| formula | space group | case | method | result |
|---|---|---|---|---|
| Fe3Pt4Ni2 | No. 12 | (100) surface, film thickness 7.8 Å | HSE12s | DOS near E_F (about ±0.2 eV) 0.316 states/eV per atom; maximum site-projected spin moment 3.780 μB |
| Cu3Ga3Se2Te4 | No. 5 | Ni atom occupying a Cu lattice site (Ni_Cu) (site 3 of 3), 8.33% Ni doping | DFT (r2SCAN) | net μ_spin per cell 1 μB; maximum site-projected spin moment 0.831 μB |